Simulation summary

When monoclinic SnGe2SiTe4S4 (#3) is calculated with SCAN+rVV10 (remark: doubtful: it includes the strain energy of another functional's geometry), the energy of mixing from SnGe2SiTe8 and SnGe2SiS8 in the P-4 structure is 24.21 meV/atom.